[BEEF-vdW] KBa2TlI6 (R3), neutral Ba vacancy (site 1 of 2), 30-atom cell: net spin moment of the cell = 1.964 μB, largest spin moment on one atom = 0.189 μB
[LDA] Hf2SiGe (P4/mmm): elastic Debye temperature = 281.0 K
[RPA@r2SCAN] cubic V₆TeSe (Pm3̄): formation energy = -0.22 eV/atom
[PBEsol+DMFT] rhombohedral BaFe₂B₂O₇ (R32), nitrogen incorporated on the oxygen sublattice (2-fold site), 1/28 substitution (remark: not the ground state): largest lasting moment of a d shell in the paramagnet = 4.681 μB, largest instantaneous moment of a d shell = 4.711 μB